Calculated properties

| Crystal | Case | Theory | Remark | Result |
|---|---|---|---|---|
| gaseous Ni(OH)(hfac) | name: (hexafluoroacetylacetonato)(hydroxo)nickel | ωB97M-V//ωB97X-D3(BJ) | spin-contaminated | C 2p character of the orbital vacated on vertical ionization 54 %; O 2p character of the orbital vacated on vertical ionization 40 %; r_rms of the orbital vacated on vertical ionisation 1.8 Å |
| gaseous Ti(tBu)(OMe)3 | name: (tert-butyl)trimethoxotitanium | ωB97M-V//ωB97X-D3(BJ) | - | C 2p character of the orbital vacated on vertical ionization 52 %; Ti 3d character of the orbital vacated on vertical ionization 22 %; H 1s character of the orbital vacated on vertical ionization 16 %; r_rms of the orbital vacated on vertical ionisation 1.7 Å |